DFT results

At the r²SCAN level, tetragonal Sn2Rh2Sr (I4/mmm) shows a V/N of 23 A^3/atom.
At the PET-MAD-S 1.6 (machine-learned potential) level, monoclinic ZnPdLa2 (P2_1/m) (remark: doubtful: it relaxed to a cell whose proportions differ from the given one's by over 8%) shows a V/N of 26 A^3/atom.